Relaxed structures from a DFT study of P on Te's site next to interstitial H in ZnTe (F-43m)

They can include metastable forms and reference structures, such as a clean host or a free molecule. Learned potentials proposed many of the starting structures, and made any amorphous part.

A periodic cell (HPTe127Zn128), relaxed in HSE06:
257
Lattice="-12.2924 12.2924 12.2924 12.2924 -12.2924 12.2924 12.2924 12.2924 -12.2924" pbc="T T T"
Zn 12.456 9.31 -9.309
Zn 9.211 12.253 -9.195
Te 7.689 7.685 -7.685
Te 13.835 7.682 -7.681
Te 10.8 10.736 -7.719
Te 7.687 13.826 -7.683
Zn 12.297 6.152 -6.152
Zn 9.245 9.226 -6.17
Zn 6.152 6.148 -6.148
Zn 6.148 12.291 -6.143
Te 7.683 4.609 -4.609
Te 13.827 4.61 -4.61
Te 4.613 7.683 -4.61
Te 10.758 7.685 -4.613
Te 7.696 10.753 -4.622
Te 4.61 13.83 -4.609
Zn 6.151 3.07 -3.07
Zn 12.29 3.074 -3.074
Zn 18.432 3.077 -3.077
Zn 3.078 6.15 -3.069
Zn 9.222 6.149 -3.076
Zn 15.363 6.145 -3.073
Zn 6.155 9.222 -3.08
Zn 12.296 9.223 -3.08
Zn 3.073 12.294 -3.072
Zn 9.22 12.292 -3.076
Zn 6.143 15.369 -3.07
Zn 3.066 18.463 -3.046
Te 7.679 1.532 -1.532
Te 13.827 1.537 -1.536
Te 19.97 1.538 -1.538
Te 4.609 4.605 -1.534
Te 10.753 4.609 -1.536
Te 16.899 4.609 -1.535
Te 1.538 7.685 -1.537
Te 7.683 7.682 -1.537
Te 13.827 7.684 -1.537
Te 4.614 10.755 -1.541
Te 10.756 10.755 -1.538
Te 1.537 13.831 -1.536
Te 7.683 13.829 -1.539
Te 4.608 16.906 -1.534
Te 1.556 20.012 -1.492
Zn 6.128 0.001 -0.001
Zn 12.289 0.001 0
Zn 18.43 0.001 -0.001
Zn 3.097 3.082 0.04
Zn 9.216 3.072 0.001
Zn 15.362 3.073 0.001
Zn 6.149 6.144 0.001
Zn 12.29 6.147 -0.002
Zn 3.077 9.223 0
Zn 9.22 9.219 -0.002
Zn -0.001 12.295 0
Zn 6.145 12.295 -0.002
Zn 3.069 15.373 0.004
Zn -0.001 18.456 -0.001
H 0.907 -0.905 0.909
Te 7.673 -1.538 1.538
Te 13.828 -1.535 1.535
Te 19.964 -1.537 1.537
Te 10.754 1.536 1.538
Te 16.899 1.537 1.539
Te 1.537 4.62 1.538
Te 7.67 4.596 1.54
Te 13.826 4.61 1.537
Te -1.537 7.685 1.539
Te 4.611 7.684 1.536
Te 10.751 7.678 1.537
Te 1.535 10.756 1.536
Te 7.682 10.756 1.535
Te -1.536 13.831 1.538
Te 4.608 13.83 1.535
Te 1.538 16.912 1.538
Te 4.573 1.492 1.557
Te -1.492 20.012 1.556
P 1.731 -1.731 1.732
Zn 2.984 -0.164 2.984
Zn 6.143 -3.084 3.085
Zn 12.289 -3.07 3.07
Zn 18.432 -3.079 3.079
Zn 9.212 -0.004 3.07
Zn 15.362 0 3.077
Zn 6.122 3.047 3.067
Zn 0.04 3.082 3.097
Zn 12.29 3.072 3.074
Zn 18.435 3.07 3.079
Zn -3.07 6.15 3.079
Zn 9.212 6.137 3.071
Zn 15.365 6.144 3.073
Zn 3.079 6.152 3.079
Zn -0.001 9.223 3.077
Zn 6.148 9.22 3.073
Zn 12.292 9.216 3.07
Zn -3.072 12.294 3.074
Zn 3.07 12.296 3.07
Zn 9.219 12.292 3.07
Zn 0.004 15.373 3.069
Zn 6.146 15.366 3.071
Zn 3.084 18.442 3.085
Zn -3.047 18.463 3.067
Te 7.69 -4.615 4.615
Te 13.83 -4.605 4.605
Te 4.611 -1.543 4.612
Te 10.754 -1.535 4.609
Te 16.901 -1.535 4.612
Te 1.556 1.492 4.574
Te 7.679 1.534 4.608
Te 13.829 1.541 4.614
Te -1.534 4.605 4.61
Te 4.607 4.603 4.607
Te 10.754 4.609 4.611
Te 16.901 4.611 4.614
Te -4.611 7.684 4.614
Te 1.535 7.684 4.612
Te 7.682 7.679 4.609
Te 13.827 7.681 4.609
Te -1.542 10.755 4.614
Te 4.604 10.754 4.605
Te 10.755 10.754 4.607
Te -4.609 13.83 4.611
Te 1.534 13.83 4.609
Te 7.683 13.827 4.607
Te -1.534 16.906 4.608
Te 4.614 16.895 4.615
Zn 6.146 -6.147 6.147
Zn 12.288 -6.136 6.136
Zn 3.084 -3.084 6.144
Zn 9.218 -3.071 6.147
Zn 15.365 -3.072 6.149
Zn -0.001 0.001 6.129
Zn 6.14 -0.005 6.141
Zn 12.29 0.002 6.146
Zn 3.066 3.047 6.123
Zn 9.216 3.071 6.144
Zn 0.001 6.144 6.15
Zn 6.144 6.14 6.145
Zn 12.293 6.143 6.148
Zn 3.072 9.22 6.149
Zn 9.223 9.214 6.143
Zn -6.143 12.292 6.148
Zn -0.002 12.295 6.146
Zn 6.135 12.296 6.136
Zn -3.071 15.369 6.144
Zn 3.07 15.366 6.147
Zn -3.071 3.07 6.152
Zn 15.362 3.08 6.156
Zn -6.149 6.148 6.152
Zn -3.081 9.222 6.156
Te 7.684 -7.684 7.684
Te 13.836 -7.667 7.667
Te 4.614 -4.615 7.691
Te 10.757 -4.607 7.684
Te 1.538 -1.538 7.674
Te 7.682 -1.535 7.683
Te 13.829 -1.534 7.683
Te -1.532 1.532 7.679
Te 4.608 1.534 7.68
Te 10.756 1.54 7.684
Te -4.61 4.61 7.683
Te 1.539 4.596 7.67
Te 7.683 4.61 7.683
Te 13.832 4.623 7.697
Te -7.686 7.686 7.689
Te -1.538 7.682 7.684
Te 4.608 7.679 7.682
Te 10.759 7.683 7.687
Te 7.667 10.748 7.667
Te -4.623 10.753 7.697
Te 1.534 10.756 7.683
Te -7.683 13.826 7.687
Te -1.54 13.829 7.684
Te 4.607 13.827 7.684
Zn 12.288 -9.186 9.186
Zn 9.215 -6.14 9.216
Zn 6.147 -3.071 9.219
Zn 12.293 -3.07 9.219
Zn 3.069 -0.004 9.213
Zn 9.218 0.002 9.219
Zn 0 3.072 9.216
Zn 6.143 3.071 9.216
Zn 12.293 3.077 9.221
Zn -3.077 6.149 9.222
Zn 3.07 6.137 9.212
Zn 9.222 6.141 9.223
Zn -6.171 9.226 9.246
Zn -0.002 9.219 9.221
Zn 6.142 9.214 9.223
Zn 12.332 9.195 9.211
Zn -9.196 12.253 9.211
Zn -3.077 12.292 9.221
Zn 3.069 12.292 9.219
Zn 9.185 12.296 9.186
Te 13.861 -10.717 10.718
Te 10.717 10.723 10.717
Te 10.754 -7.678 10.755
Te 7.683 -4.607 10.758
Te 4.609 -1.535 10.755
Te 10.756 -1.535 10.756
Te 1.537 1.536 10.754
Te 7.683 1.54 10.756
Te -1.537 4.609 10.753
Te 4.61 4.609 10.755
Te 10.76 4.614 10.761
Te -4.614 7.685 10.759
Te 1.537 7.678 10.751
Te 7.687 7.683 10.759
Te -7.72 10.736 10.801
Te -1.539 10.755 10.757
Te 4.607 10.754 10.756
Zn 11.971 -11.971 11.971
Zn 9.185 -9.186 12.289
Zn 6.135 -6.136 12.289
Zn 12.291 -6.138 12.291
Zn 3.07 -3.07 12.289
Zn 9.219 -3.07 12.293
Zn -0.001 0.001 12.29
Zn 6.146 0.002 12.29
Zn -3.075 3.074 12.291
Zn 3.073 3.072 12.291
Zn 9.221 3.077 12.293
Zn -0.003 6.147 12.291
Zn 6.148 6.143 12.293
Zn -6.152 6.152 12.298
Zn -3.081 9.223 12.297
Zn 3.069 9.216 12.292
Zn 9.211 9.195 12.332
Zn -9.31 9.31 12.457
Te 7.667 -7.667 13.837
Te 4.604 -4.605 13.831
Te 1.535 -1.535 13.829
Te 7.683 -1.534 13.829
Te -1.537 1.537 13.828
Te 4.614 1.541 13.83
Te -4.61 4.61 13.827
Te 1.536 4.61 13.827
Te 7.696 4.623 13.832
Te -7.682 7.682 13.836
Te -1.538 7.684 13.827
Te 4.608 7.681 13.828
Te 10.717 -10.717 13.861
Zn 6.148 -3.072 15.365
Zn 3.077 0 15.362
Zn 0 3.073 15.362
Zn 6.156 3.081 15.363
Zn -3.074 6.145 15.364
Zn 3.072 6.144 15.365
Te 4.612 -1.535 16.901
Te 1.538 1.537 16.899
Te -1.535 4.609 16.9
Te 4.613 4.611 16.901
Zn 3.079 -3.079 18.433
Zn -0.002 0.002 18.43
Zn -3.077 3.077 18.433
Zn 3.078 3.07 18.435
Te 1.537 -1.537 19.964
Te -1.538 1.538 19.971

A periodic cell (HPTe127Zn128, charge -2), relaxed in r2SCAN:
257
Lattice="-12.2279 12.2279 12.2279 12.2279 -12.2279 12.2279 12.2279 12.2279 -12.2279" pbc="T T T"
Te 10.643 13.785 -10.565
Zn 12.401 9.301 -9.302
Zn 9.144 12.219 -9.118
Te 7.651 7.651 -7.651
Te 13.758 7.66 -7.66
Te 10.739 10.677 -7.68
Zn 12.245 6.133 -6.133
Zn 9.204 9.181 -6.144
Zn 6.096 12.232 -6.095
Te 7.654 4.595 -4.595
Te 13.76 4.593 -4.593
Te 10.711 7.648 -4.592
Te 7.653 10.696 -4.601
Te 4.573 13.764 -4.57
Zn 6.111 3.064 -3.063
Zn 12.235 3.063 -3.063
Zn 9.18 6.12 -3.069
Zn 15.292 6.118 -3.06
Zn 6.118 9.165 -3.076
Zn 12.239 9.183 -3.072
Zn 3.05 12.225 -3.051
Zn 9.174 12.23 -3.072
Zn 6.115 15.295 -3.054
Zn 18.354 3.048 -3.048
Zn 3.053 18.38 -3.026
Te 4.617 4.626 -1.551
Te 7.638 1.528 -1.528
Te 13.763 1.533 -1.532
Te 19.881 1.531 -1.531
Te 10.702 4.585 -1.533
Te 16.817 4.592 -1.531
Te 1.553 7.637 -1.547
Te 7.662 7.657 -1.538
Te 13.759 7.65 -1.533
Te 4.595 10.7 -1.537
Te 10.708 10.708 -1.537
Te 7.649 13.76 -1.534
Te 4.59 16.823 -1.526
Te 1.559 19.916 -1.49
Te 1.717 1.448 -1.447
Zn 23.396 0.831 -0.831
Zn 6.094 -0.003 0.003
Zn 12.235 0.003 -0.003
Zn 18.353 0.015 -0.015
Zn 3.148 3.035 -0.035
Zn 9.164 3.055 -0.006
Zn 15.295 3.061 -0.001
Zn 0.025 6.138 0.008
Zn 6.129 6.124 -0.019
Zn 12.232 6.114 -0.009
Zn 3.061 9.162 -0.017
Zn 9.181 9.18 -0.008
Zn 6.117 12.229 -0.008
Zn 3.05 15.299 -0.004
H 0.884 -0.85 0.851
Te 7.648 -1.532 1.532
Te 13.761 -1.528 1.528
Te 19.869 -1.526 1.526
Te 10.703 1.53 1.523
Te 16.815 1.531 1.531
Te 1.553 4.567 1.498
Te 7.635 4.576 1.526
Te 13.761 4.59 1.527
Te 19.833 4.607 1.547
Te 4.59 7.64 1.52
Te 10.7 7.636 1.519
Te -1.527 7.654 1.543
Te 1.527 10.694 1.518
Te 7.645 10.7 1.523
Te -1.52 13.764 1.52
Te 4.577 13.758 1.511
Te 1.534 16.833 1.524
Te 4.592 1.494 1.57
Te -1.489 19.907 1.551
P 1.689 -1.673 1.674
Zn 2.956 -0.158 2.919
Zn 18.347 -3.048 3.048
Zn 3.047 6.095 3.032
Zn 9.165 6.104 3.046
Zn 6.112 9.166 3.048
Zn -3.047 12.236 3.048
Zn 3.049 12.227 3.042
Zn 0.011 15.299 3.046
Zn 6.103 15.286 3.04
Zn -3.024 18.372 3.047
Zn 6.113 -3.067 3.067
Zn 12.241 -3.064 3.064
Zn 9.176 -0.006 3.052
Zn 15.29 0.005 3.058
Zn 6.113 3.023 3.06
Zn 0.032 3.071 3.068
Zn 12.232 3.055 3.051
Zn 18.33 3.072 3.069
Zn 15.281 6.126 3.063
Zn -0.004 9.177 3.063
Zn 12.224 9.165 3.051
Zn 9.173 12.226 3.061
Zn 3.073 18.361 3.062
Te 1.559 1.49 4.54
Te 7.654 -4.589 4.589
Te 13.758 -4.592 4.592
Te 4.583 -1.524 4.57
Te 10.709 -1.526 4.583
Te 16.813 -1.526 4.587
Te 7.662 1.523 4.595
Te 13.76 1.535 4.59
Te 19.835 1.534 4.615
Te -1.525 4.6 4.588
Te 4.587 4.579 4.574
Te 10.703 4.582 4.578
Te 16.8 4.596 4.6
Te 1.53 7.637 4.575
Te 7.642 7.636 4.576
Te -4.586 7.653 4.592
Te 13.758 7.653 4.591
Te -1.528 10.709 4.592
Te 4.574 10.696 4.568
Te 10.701 10.685 4.574
Te -4.566 13.766 4.571
Te 1.531 13.761 4.578
Te 7.617 13.754 4.56
Te -1.517 16.82 4.58
Te 4.591 16.815 4.584
Zn 6.128 -6.121 6.121
Zn 18.346 -6.103 6.103
Zn 3.073 -3.062 6.094
Zn 9.187 -3.063 6.115
Zn 15.292 -3.066 6.11
Zn 0.003 0.006 6.072
Zn 6.11 -0.011 6.098
Zn 12.235 -0.002 6.117
Zn 3.054 3.027 6.076
Zn -3.055 3.062 6.104
Zn 9.18 3.055 6.117
Zn 15.275 3.072 6.131
Zn -6.119 6.127 6.122
Zn -0.005 6.121 6.113
Zn 6.109 6.106 6.101
Zn 12.223 6.115 6.107
Zn -3.064 9.182 6.124
Zn 3.053 9.165 6.102
Zn 9.16 9.173 6.114
Zn -6.099 12.247 6.105
Zn 0.004 12.237 6.114
Zn 6.104 12.217 6.1
Zn -3.048 15.297 6.108
Zn 3.064 15.288 6.11
Zn 9.161 15.292 6.067
Zn 12.323 -6.176 6.176
Te 10.645 13.711 7.528
Te 7.653 -7.644 7.644
Te 4.591 -4.583 7.64
Te 10.718 -4.588 7.622
Te 16.813 -4.591 7.639
Te 1.533 -1.523 7.623
Te 7.645 -1.528 7.636
Te 13.759 -1.533 7.644
Te -1.524 1.525 7.626
Te 4.59 1.527 7.633
Te 10.709 1.531 7.648
Te -4.583 4.591 7.642
Te 1.528 4.569 7.62
Te 7.645 4.586 7.637
Te 4.572 7.628 7.632
Te 10.703 7.64 7.628
Te -7.641 7.654 7.649
Te -1.525 7.65 7.646
Te 1.533 10.701 7.638
Te 7.605 10.681 7.621
Te -1.526 13.761 7.643
Te 4.589 13.759 7.636
Te 13.756 4.608 7.66
Te -4.593 10.702 7.652
Te 13.655 -7.75 7.75
Zn 15.237 -6.181 9.089
Zn 9.161 -6.067 9.164
Zn 12.23 -3.076 9.173
Zn 6.103 -3.04 9.17
Zn 3.05 0.004 9.156
Zn 9.172 -0.003 9.167
Zn -0.001 3.052 9.157
Zn 6.115 3.054 9.161
Zn 12.227 3.071 9.176
Zn -3.048 6.111 9.173
Zn 3.047 6.097 9.156
Zn 9.173 6.124 9.166
Zn -6.115 9.168 9.206
Zn 0.004 9.177 9.173
Zn 6.102 9.159 9.156
Zn 12.26 9.159 9.157
Zn -3.064 12.234 9.173
Zn 3.068 12.229 9.167
Zn 9.2 12.199 9.155
Zn -9.08 12.264 9.194
Zn 11.63 -9.772 9.772
Te 10.645 -7.528 10.745
Te 7.617 -4.56 10.702
Te 4.577 -1.511 10.698
Te 10.7 -1.532 10.695
Te 1.525 1.528 10.694
Te 7.649 1.534 10.696
Te 13.753 1.533 10.7
Te -1.519 4.58 10.697
Te 4.572 4.57 10.692
Te 10.703 4.602 10.703
Te -4.566 7.633 10.705
Te 1.532 7.638 10.693
Te 7.607 7.613 10.694
Te 10.643 10.564 10.671
Te -7.636 10.658 10.734
Te -1.525 10.705 10.698
Te 4.587 10.697 10.697
Zn 6.104 -6.099 12.239
Zn 9.172 -3.061 12.229
Zn 3.049 -3.042 12.229
Zn -0.002 0.006 12.23
Zn 6.117 0.008 12.227
Zn 12.226 -0.002 12.222
Zn -3.056 3.061 12.231
Zn 3.05 3.051 12.23
Zn 9.173 3.072 12.226
Zn -6.118 6.13 12.239
Zn 0.007 6.111 12.23
Zn 6.096 6.095 12.224
Zn 12.231 6.156 12.222
Zn 9.143 9.117 12.238
Zn -3.052 9.176 12.234
Zn 3.062 9.17 12.223
Zn 9.2 -9.154 12.258
Zn -9.273 9.309 12.387
Te 4.574 -4.568 13.76
Te 1.527 -1.518 13.762
Te 7.645 -1.523 13.756
Te -1.528 1.533 13.76
Te 4.595 1.537 13.756
Te -4.583 4.592 13.756
Te 1.532 4.584 13.761
Te 7.653 4.601 13.76
Te -1.519 7.645 13.754
Te 4.585 7.641 13.754
Te -7.645 7.658 13.752
Zn 9.16 -6.113 15.283
Zn 6.111 -3.048 15.291
Zn 3.061 0.017 15.294
Zn 0.002 3.055 15.304
Zn 6.118 3.076 15.291
Zn -3.041 6.113 15.29
Zn 3.064 6.117 15.294
Te 4.59 -1.52 16.816
Te 1.553 1.547 16.819
Te -1.51 4.606 16.816
Te 4.585 4.589 16.819
Zn 0.024 -0.008 18.318
Zn 3.047 -3.031 18.361
Zn 3.009 3.139 18.409
Te 4.617 1.551 19.83
Te 1.553 -1.497 19.889

A periodic cell (HPTe127Zn128, charge -2), relaxed in HSE06:
257
Lattice="-12.2924 12.2924 12.2924 12.2924 -12.2924 12.2924 12.2924 12.2924 -12.2924" pbc="T T T"
Zn 9.226 12.298 -9.224
Te 13.827 7.687 -7.673
Te 10.752 10.756 -7.68
Te 7.694 13.836 -7.693
Zn 6.153 12.307 -6.15
Zn 6.135 6.155 -6.135
Zn 12.285 6.151 -6.133
Zn 9.207 9.226 -6.136
Te 7.665 4.615 -4.593
Te 10.75 7.693 -4.597
Te 16.9 7.679 -4.614
Te 7.67 10.757 -4.601
Te 4.639 13.843 -4.624
Te 4.611 19.966 -4.606
Zn 6.127 3.085 -3.056
Zn 15.363 6.137 -3.083
Zn 9.207 6.155 -3.063
Zn 12.288 9.228 -3.065
Zn 9.207 12.306 -3.073
Zn 3.046 6.194 -3.035
Zn 6.111 9.239 -3.042
Zn 6.089 15.441 -3.022
Zn 3.154 18.37 -3.019
Te 7.675 13.841 -1.554
Te 1.551 19.962 -1.551
Te 1.536 1.541 -1.533
Te 7.677 1.538 -1.537
Te 19.979 1.54 -1.537
Te 4.596 4.626 -1.527
Te 10.753 4.61 -1.537
Te 16.903 4.609 -1.538
Te 1.54 7.74 -1.507
Te 7.674 7.689 -1.531
Te 13.83 7.682 -1.54
Te 4.572 10.745 -1.508
Te 10.75 10.762 -1.534
Te 4.515 16.799 -1.437
Zn 6.093 18.378 -0.087
Zn 0.003 0 0.002
Zn 18.438 0.005 -0.003
Zn 3.061 3.092 0.01
Zn 9.21 3.079 0.002
Zn 15.365 3.071 -0.005
Zn 12.294 6.145 -0.001
Zn 6.115 6.18 0.021
Zn 9.214 9.22 0.009
Zn 6.143 12.289 -0.028
Zn 9.2 15.361 -0.002
Zn 3.071 21.493 0
Zn 2.892 9.403 0.171
Zn 2.53 14.79 0.511
Zn 0.622 12.571 0.606
Te 13.827 -1.535 1.535
Te 19.972 -1.532 1.536
Te -1.531 1.543 1.533
Te 4.603 1.539 1.533
Te 10.752 1.538 1.534
Te 16.906 1.542 1.537
Te 1.534 4.633 1.538
Te 7.673 4.619 1.533
Te 13.83 4.607 1.536
Te -1.506 7.739 1.54
Te 4.578 7.722 1.523
Te 10.76 7.678 1.537
Te 7.68 10.743 1.537
H 1.507 13.816 1.472
Te 10.751 13.829 1.538
Te 7.666 16.903 1.524
Te 1.537 23.043 1.537
P 1.603 10.708 1.598
Te 4.664 13.714 1.618
Te 1.474 16.963 1.594
Zn 0.177 9.404 2.888
Zn -3.033 6.194 3.048
Zn 2.975 12.035 2.952
Zn 18.433 -3.068 3.077
Zn 3.072 -0.002 3.073
Zn 9.218 -0.006 3.073
Zn 15.367 0.003 3.076
Zn 0.005 3.093 3.067
Zn 6.139 3.079 3.07
Zn 12.294 3.069 3.077
Zn 18.45 3.089 3.068
Zn 9.222 6.139 3.078
Zn 15.373 6.146 3.072
Zn 3.078 6.186 3.078
Zn 6.128 9.205 3.083
Zn 12.294 9.221 3.072
Zn -3.069 12.286 3.081
Zn 9.207 12.283 3.068
Zn 6.141 15.346 3.062
Zn -0.04 15.362 3.107
Zn -3.076 18.433 3.084
Zn 3.083 18.445 3.072
Zn -0.003 21.506 3.075
Te 19.967 -4.605 4.614
Te 4.61 -1.54 4.607
Te 10.752 -1.54 4.609
Te 16.901 -1.534 4.611
Te 1.536 1.541 4.605
Te 7.673 1.534 4.599
Te 13.829 1.535 4.61
Te -1.534 4.623 4.604
Te 4.607 4.616 4.606
Te 10.758 4.604 4.612
Te 16.908 4.614 4.609
Te -4.6 7.691 4.602
Te 1.521 7.72 4.579
Te 7.69 7.674 4.613
Te 13.832 7.685 4.605
Te -1.497 10.749 4.57
Te 4.622 10.726 4.644
Te 10.756 10.754 4.611
Te -4.619 13.827 4.622
Te 1.557 13.784 4.567
Te 7.691 13.824 4.62
Te 4.603 16.887 4.606
Te -1.565 16.918 4.655
Zn 3.07 -3.071 6.148
Zn 15.349 -3.074 6.146
Zn -0.001 0.006 6.144
Zn 6.152 -0.009 6.15
Zn -3.073 3.092 6.144
Zn 3.075 3.079 6.144
Zn 9.218 3.055 6.143
Zn 6.15 6.14 6.15
Zn 12.307 6.14 6.149
Zn -6.132 6.158 6.144
Zn 0.019 6.178 6.116
Zn -3.036 9.241 6.108
Zn 3.078 9.191 6.141
Zn 0.007 12.308 6.109
Zn 6.142 12.278 6.142
Zn 3.044 15.321 6.11
Zn 9.221 15.359 6.148
Zn 6.136 18.424 6.134
Zn 12.282 -6.139 6.155
Zn 9.213 -3.083 6.151
Zn 12.297 -0.007 6.161
Zn 15.368 3.071 6.155
Zn 9.221 9.212 6.15
Zn -6.15 12.295 6.153
Zn -3.093 15.367 6.166
Te 13.83 -7.665 7.696
Te 10.757 -4.602 7.688
Te 16.893 -4.603 7.688
Te 13.818 -1.563 7.676
Te 1.535 -1.531 7.686
Te 7.686 -1.538 7.684
Te -1.538 1.541 7.677
Te 4.61 1.536 7.679
Te 10.729 1.517 7.671
Te -4.614 4.612 7.684
Te 1.533 4.618 7.674
Te 7.686 4.601 7.683
Te 13.842 4.623 7.68
Te -1.532 7.688 7.673
Te 4.614 7.667 7.697
Te 10.761 7.677 7.684
Te -4.599 10.753 7.67
Te 1.535 10.753 7.672
Te 7.691 10.753 7.691
Te -7.69 13.832 7.691
Te -1.538 13.825 7.681
Te 4.609 13.826 7.679
Te 1.539 16.891 7.673
Te 7.682 16.9 7.68
Zn 12.292 -9.206 9.227
Zn 9.217 -6.138 9.214
Zn 6.154 -3.08 9.213
Zn 3.078 0.001 9.222
Zn 15.402 -0.021 9.175
Zn -0.002 3.082 9.213
Zn 6.159 3.057 9.226
Zn 12.283 3.067 9.18
Zn 3.076 6.135 9.225
Zn 9.229 6.131 9.225
Zn -3.075 6.155 9.204
Zn -6.136 9.213 9.206
Zn 0.004 9.225 9.207
Zn 6.149 9.213 9.22
Zn 12.304 9.206 9.224
Zn -9.221 12.29 9.227
Zn -3.075 12.293 9.213
Zn 3.068 12.284 9.204
Zn 9.225 12.289 9.224
Zn -0.005 15.364 9.21
Zn 6.142 15.362 9.211
Zn 12.226 -3.025 9.289
Zn 9.282 -0.087 9.275
Te 13.792 1.467 10.601
Te 7.693 1.518 10.742
Te 10.76 -7.668 10.759
Te 7.684 -4.608 10.754
Te 4.615 -1.536 10.754
Te 1.535 1.54 10.753
Te -1.543 4.61 10.752
Te 4.615 4.599 10.76
Te 10.759 4.597 10.752
Te -4.613 7.677 10.752
Te 1.535 7.681 10.754
Te 7.686 7.677 10.758
Te -7.682 10.748 10.752
Te -1.539 10.754 10.755
Te 4.61 10.756 10.754
Te 10.762 10.75 10.759
Te 1.536 13.827 10.751
Te 10.842 -1.455 10.854
Zn 9.284 -3.038 12.22
Zn 9.225 -9.205 12.288
Zn 6.155 -6.141 12.285
Zn 12.291 -6.093 12.291
Zn 3.079 -3.072 12.288
Zn -0.004 0.005 12.293
Zn 6.169 -0.005 12.299
Zn 9.227 3.045 12.291
Zn 3.077 3.066 12.296
Zn -0.006 6.144 12.287
Zn 6.151 6.14 12.298
Zn 12.289 6.153 12.279
Zn -3.081 9.211 12.284
Zn 3.071 9.219 12.29
Zn 9.216 9.219 12.297
Zn -6.153 12.289 12.29
Zn -0.004 12.293 12.288
Te 7.698 -7.665 13.83
Te 4.612 -4.609 13.826
Te 1.538 -1.533 13.826
Te 7.696 -1.549 13.818
Te 4.613 1.532 13.831
Te 1.533 4.605 13.825
Te 7.686 4.605 13.828
Te -7.67 7.67 13.813
Te -1.542 7.679 13.827
Te 4.609 7.682 13.828
Te 10.746 7.685 13.831
Te -4.612 10.754 13.825
Te 10.721 1.543 13.859
Zn 6.162 -3.063 15.353
Zn 3.077 0 15.371
Zn -0.007 3.072 15.367
Zn 6.151 3.072 15.371
Zn -3.09 6.132 15.352
Zn 3.07 6.142 15.363
Zn -6.154 9.207 15.354
Zn -0.007 9.217 15.364
Te 4.611 -1.54 16.904
Te 1.537 1.541 16.906
Te -1.54 4.611 16.902
Te 4.607 4.611 16.905
Te -4.615 7.676 16.897
Te 1.532 7.675 16.893
Zn 3.082 -3.082 18.445
Zn 0 -0.001 18.441
Zn 3.067 3.085 18.451
Te 1.538 -1.538 19.975
Te -1.53 1.538 19.983
